First-principles data

Calculations on Mn2Fe5Pt (Amm2, no. 38) with GGA-PBEsol yield a density of 10.42 g/cm³, a mean distance to the nearest neighbour of 2.437 Å, a lattice constant a of 4.013 Å, a lattice constant b of 5.740 Å, a lattice constant c of 8.081 Å and a mean distance from the Pt site to its 14 nearest neighbours of 2.651 Å.
Calculations on ordered Ge0.25Si0.75 (C2, no. 5) (-4.5% biaxial strain in the (001) plane, other dimensions held) with GFN1-xTB (tight binding) yield a lowest optical phonon at the zone centre (negative if imaginary) of 40.53 cm⁻¹.
With GGA-PBEsol, we obtain for TiHfCN (P4/mmm, no. 123) a lattice constant a of 3.107 Å, a lattice constant c of 4.455 Å, a density of 9.746 g/cm³, a mean distance to the nearest neighbour of 2.197 Å, a shortest distance from C to its first shell of neighbours of 2.197 Å and a longest distance from C to its first shell of neighbours of 2.228 Å.
With rev-vdW-DF2, we obtain for NaCl-type barium selenide (+0.8% biaxial strain in the (001) plane) a calculated smallest direct gap of 2.079 eV. In experiments on unstrained BaSe (NaCl structure, Fm-3m), the smallest direct gap is 3.66 eV (2 K, at X).
Calculations on SnMoSe4 (P-6m2) with PBE+D3(BJ) yield a volume of 22.2 Å³ per atom.
Calculations on ordered Cd0.4Hg0.4Zn0.2Se (Imm2, no. 44) with r2SCAN0 yield a calculated band gap of 1.72 eV.
Calculations on CuPt-ordered GaP0.5As0.5 with SevenNet-l3i5 (machine-learned potential) yield a volume of 22.1 Å³ per atom.
With HSE06@PBE, we obtain for ilmenite-type zinc metasilicate (R-3, no. 148) a calculated smallest direct gap of 6.069 eV.
Calculations on ordered Cd0.25Hg0.25Zn0.5S (P3m1, no. 156) (+2.4% biaxial strain in the (0001) plane) with PBEsol0 yield a calculated band gap of 2.17 eV.
Calculations on Ga2BP3 (Imm2, no. 44) (at 20 GPa) with r2SCAN meta-GGA yield a hole mass (harmonic mean over directions) of 0.253 m_e.
Calculations on ordered SnSSe0.5Te0.5 (P3m1, no. 156) (+0.75% biaxial strain in the (0001) plane) with PBE+D3(BJ) yield a volume of 25.5 Å³ per atom.
Calculations on Ru2PtNiGe4 (Pm, no. 6) (+1.6% biaxial strain in the (001) plane, other dimensions held) with MACE-MPA-0+D3(BJ) (machine-learned potential) yield an energy relative to the unstrained cell of 8.626 meV/atom and a mean in-plane stress, positive in tension of 5.533 GPa.
With HSE06@PBE, we obtain for Sr3O2Se (P-3m1, no. 164) (on the lattice of Sr3O2S) a calculated band gap of 2.55 eV.
With GFN1-xTB (tight binding), we obtain for fluorite-type nickel disilicide (-4.5% uniaxial strain along [001], other dimensions held) an energy relative to the unstrained cell of 11.90 meV/atom and a uniaxial stress, positive in tension of -5.988 GPa.
With mBJ, we obtain for YLuO3 (R3c, no. 161) a calculated band gap of 6.62 eV.
With PET-OMat-S+D3(BJ) (machine-learned potential), we obtain for SiGe5P8 (Cc) a lowest optical phonon at the zone centre (negative if imaginary) of 54.32 cm⁻¹.
Calculations on ordered Cd0.4Zn0.6S (R3m, no. 160) with Stillinger-Weber (force field) yield a volume of 21.7 Å³ per atom.
With GGA-PBEsol, we obtain for ZnSnSb2 (I-42d) (+0.8% uniaxial strain along [001]) (remark: without LO-TO splitting) a top optical phonon of 201 cm⁻¹.
With HSE06@PBE, we obtain for Ta3SbO10 (P4mm) a calculated band gap of 3.25 eV.
With GGA-PBE, we obtain for hexagonal barium titanate (P63/mmc, no. 194) (-1% uniaxial strain along [0001]) a hole mass (harmonic mean over directions) of 2.252 m_e, an energy relative to the unstrained cell of 1.072 meV/atom and a uniaxial stress, positive in tension of -2.598 GPa.
Calculations on Sn2GeTe3 (P-3m1) with r2SCAN meta-GGA yield a calculated band gap of 0.23 eV.
Calculations on RbGa3 (I-4m2, no. 119) (-1.2% biaxial strain in the (100) plane) with SevenNet-0+D3(BJ) (machine-learned potential) yield a volume of 24.6 Å³ per atom.
Calculations on a two-dimensional crystal of Pb2NBr with HSE06 hybrid DFT yield a calculated smallest direct gap of 1.606 eV.
Calculations on a sheet of NbWTe4 (+1.5% uniaxial strain in its plane, at right angles to a shortest lattice vector) with GGA-PBEsol yield a lattice constant a of 3.510 Å, a lattice constant b of 6.204 Å, a mean distance to the nearest neighbour of 2.729 Å, a height between the outermost atoms of 3.820 Å, a shortest distance from W to its first shell of neighbours of 2.715 Å and a longest distance from W to its first shell of neighbours of 2.732 Å.